| formula | space group | case | method | remark | total magnetic moment per atom [μ_B/atom] |
|---|---|---|---|---|---|
| Mn2InGa2 | Cmmm | - | AM05 | not the ground state | 1.12 |
| CuF | I4/mmm | - | v2-sregTM | - | 0.05 |
| As<sub>2</sub>Fe<sub>2</sub>Rb | I4/mmm | - | r2SCAN meta-GGA | - | 0.63 |
| CrNi<sub>5</sub> | Cmmm | - | GGA-PBEsol | - | 0.24 |
| HgNi<sub>2</sub>Pt<sub>8</sub>Zn | I4/mmm | - | optB88-vdW | - | 0.24 |
| FeInNbNi | Imm2 | - | GGA-PBEsol | - | 0.42 |
| Hg2CuTi-type CoSiTi<sub>2</sub> | - | on the lattice of Ti2CoGa | GGA-PBEsol | - | 0.75 |
| Cu<sub>2</sub>NiO<sub>4</sub>Sn | P2/m | - | HSE06 hybrid DFT | - | 0.25 |
| CdCoS₂ | P4̄m2, No. 115 | - | HSE06 hybrid DFT | not the ground state | 0.75 |
| Mn₃PtC | P4̄m2, No. 115 | - | rev-vdW-DF2 | - | 0.00 |
| Ge<sub>2</sub>LaMnPd | I-4m2 | +2% biaxial strain in the (110) plane, other dimensions held | GAM | - | 0.85 |
| manganese thiogallate (MnGa<sub>2</sub>S<sub>4</sub>) | I-4 | -1.5% biaxial strain in the (001) plane | DD-r2SCANH | - | 0.71 |